1. tetragonal Li<sub>4</sub>In<sub>3</sub>Ga in P4/mmm: optB86b-vdW (remark: doubtful) density of states within about 0.2 eV of the Fermi level 0.293 states/eV per atom
2. orthorhombic La<sub>2</sub>RhGe in Amm2: HSE06 density of states within about 0.2 eV of the Fermi level 0.673 states/eV per atom, mean Fermi velocity 3.468 10⁵ m/s, shear modulus (Hill average) 18.61 GPa, Young's modulus (Hill average) 51.33 GPa, Poisson's ratio (Hill average) 0.379, longitudinal speed of sound in a polycrystal 3.586 km/s
3. orthorhombic LaAg<sub>3</sub>Al<sub>2</sub> in Cmmm: AM05 density of states within about 0.2 eV of the Fermi level 0.438 states/eV per atom
4. orthorhombic Ti<sub>6</sub>O in Cmmm: MS-PBEl density of states within about 0.2 eV of the Fermi level 0.730 states/eV per atom
5. ScIn2Al in P4/mmm: SCAN density of states within about 0.2 eV of the Fermi level 0.440 states/eV per atom
6. Sc2S in P-3m1: HSE06 density of states within about 0.2 eV of the Fermi level 0.792 states/eV per atom, mean Fermi velocity 2.805 10⁵ m/s
7. HfZrGe in P4/nmm: LDA density of states within about 0.2 eV of the Fermi level 0.551 states/eV per atom
8. cubic Zr<sub>3</sub>SnO in Pm-3m: HSE06 density of states within about 0.2 eV of the Fermi level 0.886 states/eV per atom